Simulation summary

formula & space group & system & method & remark & QTAIM charge of the Ir atom with the defect in the 0 charge state [e] & QTAIM charge of the Ir atom with the defect in the -1 charge state [e] & QTAIM charge of the Ir atom with the defect in the -2 charge state [e] \\
\hline
InAlP$_{2}$ & P$\bar{4}$m2 & substitutional Ir on the In site (Ir$_\text{In}$) & r2SCAN meta-GGA & this charge state isn't settled & -0.17 & -0.22 & -0.29 \\